Simulation summary

MgZn3Se4 (P-43m), interstitial Al, an ordered alloy by DD-RSH-CAM (remark: the guest may have taken a host atom's site) → d<sub>min</sub>(Al–Zn), q = +1 2.44 Å